First-principles data

Compound	Symmetry	Case	Functional	Remark	Result
gas-phase reaction Mo(PF3)6 → Mo(PF3)5 + PF3	-	-	r2SCAN+rVV10//PBE0-D3(BJ)	the same calculation in ωB97M-V missed its lab check	molar reaction enthalpy at 298 K 185.6 kJ/mol
an isolated pair of neutral Mn and Hg atoms	-	lowest electronic state found, spin-unrestricted	scalar-relativistic r2SCAN	-	Nα − Nβ at R = 0.7 Å 3; Nα − Nβ at R = 0.8 Å 3; Nα − Nβ at R = 0.9 Å 3; Nα − Nβ at R = 1 Å 3; Nα − Nβ at R = 1.1 Å 3; Nα − Nβ at R = 1.2 Å 3
vacancy of oxygen at the 180-degree domain wall on (010) in polar orthorhombic (Pca21) HfO2	-	with the tetragonal pattern reversed and the polar layers in register, which is locally Pbca, at +1% biaxial strain across the polar axis, charge 0, defect at (0.25, 0.25, 0.25) of the non-polar parent's cell, 4-fold O site, one defect per 53 Å² of wall, wall moving with oxygen crossing the cation plane	LDA on r2SCAN+rVV10 geometries	not checked against measurements	barrier to the wall stepping through the defect in the more favourable direction 0.877 eV; energy barrier for the DW to step through the point defect, hard direction of motion 0.888 eV; overall migration barrier of the domain wall past the defect in the easier direction 0.877 eV; overall migration barrier of the domain wall past the defect in the harder direction 0.888 eV; ΔE‡ for motion of the undefected domain wall, same area of wall 0.855 eV
CCCC/CoAl(110) with mixed Al/Co termination	-	-	RPBE//rev-vdW-DF2	the same calculation in rev-vdW-DF2 missed its lab check	formation energy ΔEf with respect to gaseous CH4 and H2 7.73 eV
the reaction cyclo[C(C(C)(CH))CCC(CH3)(O)CHCH]* + O* → cyclo[C(C(C)2)CCC(CH3)(O)CHCH]* + OH* on Ru(10-11)	-	-	harmonic transition-state theory on RPBE//rev-vdW-DF2	-	log10 of the site-normalized forward rate constant in s⁻¹ at unit coverages, 200 °C -5.9; log10 of the site-normalized forward rate constant in s⁻¹ at unit coverages, 300 °C -2.5; log10 of the site-normalized forward rate constant in s⁻¹ at unit coverages, 400 °C -0.2; log10(k_rev/s⁻¹) at 300 °C, per site at unit coverages 4.6
α-quartz silicon dioxide	-	carbon dopant on a silicon site next to a germanium dopant on a silicon site, charge +1, spin 1/2, about C1 symmetry, nucleus: Si with 4 O at 1.61 Å, 4.12 Å from the atom with the most spin	DD-PBE0 on HSE06 geometries	-	net unpaired spin inside the atomic Voronoi polyhedron 0.000 electrons
hexagonal YMgZn	P-62m	r²SCAN geometry	LAK	-	a-axis ρ₀λ figure of merit in the constant-mean-free-path approximation 25.5 ×10⁻¹⁶ Ω m²; (ρ₀λ)_c, constant mean free path 9.42 ×10⁻¹⁶ Ω m²; ρ×λ figure of merit (constant mean free path, from the isotropic average of the conductivity tensor) 16.2 ×10⁻¹⁶ Ω m²
Si(100)-(2×1) with two Cl atoms per dimer, one at each end	-	C atom (in C4H12N2Sn; bonded to 3 H and N; one of 4 alike) of reacted Sn(NMe2)4 (split into C4H12Cl2N2Sn (with Cl2 from the slab, with no bond to the surface) and 2 × C2H6N (on Si)), 0.85 nm⁻² coverage	r2SCAN on r2SCAN+rVV10 geometries	other products may be lower	ground-state Bader charge of C 0.36 e; net Bader charge of the core-ionized carbon atom, core-hole charge included -0.77 e; Bader electrons gained by the adsorbate upon core-hole creation (overestimates the charge transfer) 0.21; peak-to-peak variation of the initial-state carbon 1s shift among like atoms 0.30 eV